HSE06 predicts that a Si atom (bonded to 3 O at 1.66 to 1.71 Å and 1 Si at 2.48 Å; 1.3 Å from the defect's centre; 5.4 Å into the amorphous SiO2 from the interface) at an O vacancy (charge 0; 5.4 Å into the amorphous SiO2 from the interface) in a stack of 4H-SiC(1-100)/SiO$_{2}$ interface structure (remark: one small model of the interface) has a q$_{IAO}$(Si) in the ground state of 1.42 e.
HSE06 gives a Si atom (bonded to 3 O at 1.61 to 1.65 Å and 1 Si at 2.38 Å; 1.4 Å from the defect's centre; 5.1 Å into the amorphous SiO2 from the interface) at an O vacancy (charge 0; 5.7 Å into the amorphous SiO2 from the interface) in a stack of orthorhombic Hf0.5Zr0.5O2(100) on amorphous SiO2 (remark: one small model of the interface; the alloy is an ordered stand-in) a q$_{IAO}$(Si) in the ground state of 1.39 e.
HSE06 predicts that a Si atom (bonded to 3 Si at 2.35 to 2.41 Å; 2.1 Å from the defect's centre; 8.7 Å into the Si from the interface) at a Si vacancy (charge -1; spin moment 1 μB; 8.6 Å into the Si from the interface) in a stack of Si(110)–SiO$_{2}$ interface (remark: one small model of the interface) has a q$_{IAO}$(Si) in the ground state of -0.18 e.
HSE06 gives a Si atom (bonded to 3 N at 1.80 to 2.12 Å; 3.4 Å from the defect's centre; 6.3 Å into the amorphous Si3N4 from the other interface) at an N vacancy (charge -2; spin moment 1 μB; 4.6 Å into the amorphous Si3N4 from the interface) in a stack of SiO$_{2}$/Si$_{3}$N$_{4}$ stack (remark: one small model of the interface; atoms move off their sites) a q$_{IAO}$(Si) in the ground state of 0.59 e.